Calculated properties

Calculations on Zr incorporated on the Y sublattice in Al$_{3}$YN$_{4}$ (Cm, monoclinic) (ordered phase of the alloy) with DD-RSH-CAM yield a distance from the Zr atom to its nearest neighbour, N (charge +1) of 1.99 Å and a displacement of the Zr atom from the lattice site (charge +1) of 0.01 Å.
Calculations on Zr incorporated on the Al sublattice in Al$_{7}$GaN$_{8}$ (Cm, monoclinic) (ordered alloy, Wyckoff position 4b, coordinated by 4 N at an average distance of 1.89 Å) with HSE06 hybrid DFT yield a distance from the Zr atom to its nearest neighbour, N (charge +1) of 2.02 Å, a displacement of the Zr atom from the lattice site (charge +1) of 0.07 Å, a distance from the Zr atom to its nearest neighbour, N (charge 0) of 2.03 Å, a displacement of the Zr atom from the lattice site (charge 0) of 0.25 Å, a distance from the Zr atom to its nearest neighbour, N (charge -2) of 2.03 Å and a displacement of the Zr atom from the lattice site (charge -2) of 0.42 Å.